Calculated properties

We ran GLLB-SC on titanium dioxide (space group P3_221) and found that its computed VBM–CBM gap is 5.87 eV. In experiments on TiO2 (phase not stated), the band gap is 3.0 eV (298 K). We ran PBEsol on a sheet of PtSSe (space group P3m1) (1 layer) and found that its computed VBM–CBM gap is 1.48 eV. When the B1 zinc oxide (001) surface (8.5 Å thick film) is calculated with PBE0@PBE, the computed VBM–CBM gap is 3.29 eV. Experiment gives bulk ZnO (P63mc) a band gap of 3.2 eV (300 K). We ran HSE06@PBE on a freestanding sheet of tetragonal bismuth oxyiodide (thickness of 3 layers) and found that its computed VBM–CBM gap is 2.31 eV. Experiment gives BiOI (P4/nmm) a band gap of 1.78 eV (p-type). We ran PBEsol on a freestanding sheet of GeSSe and found that its computed VBM–CBM gap is 0.00 eV. When the (110) surface of fluorite-type SrCl2 (space group Fm-3m) (12.2 Å film) is calculated with PBEsol, the computed VBM–CBM gap is 4.61 eV. Experimentally, bulk SrCl2 (Fm-3m) has a band gap of 7.5 eV. We ran r²SCAN on the NaBeAs (11-20) surface (space group P6_3/mmc) (5.7 Å thick film) and found that its computed VBM–CBM gap is 1.63 eV. When RuAs4 (space group P2_1/c) is calculated with HSE06, the computed VBM–CBM gap is 0.73 eV. We ran PBEsol on the ordered Si0.5Ge0.5 (100) surface (space group Pmma) (d_slab = 7.9 Å, hydrogen termination) and found that its computed VBM–CBM gap is 1.18 eV. In the lab, Si0.5Ge0.5 (alloy, amorphous) shows an optical gap of 1.43 eV (film, hydrogenated a-Si,Ge:H, about 50 at.% Ge, magnetron sputtered, Tauc plot). When Sb2SeSI2 (space group Pmc2_1) is calculated with r²SCAN+rVV10, the computed VBM–CBM gap is 1.56 eV. We ran r²SCAN+rVV10 on the cobalt diarsenide (010) surface (space group P2_1/c) (8.7 Å thick film) and found that its computed VBM–CBM gap is 0.00 eV. Experiment gives bulk CoAs2 (P21/c) a band gap of 0.35 eV (thermal gap, approximate). We ran HSE06@PBE on tetragonal NaNbO3 (space group P4/mbm) and found that its computed VBM–CBM gap is 3.52 eV. Experimentally, NaNbO3 (Pbcm) has a band gap of 3.28 eV (approximate).